r2SCAN+D4 gives a 2D sheet of GaInSe2 (R3m) (1 layer) (remark: doubtful) an EA of 4.28 eV.
DFT (PBEsol) predicts that a Li2ClBr(11-20) slab (P3m1) (12.0 Å film) has a calculated direct band gap of 5.209 eV.